Calculated properties

EV93 gives the (100) surface of Ag3Te (I4/mmm) (10.7 Å film) an average DOS within approximately ±0.2 eV of the Fermi level of 0.171 states/eV per atom.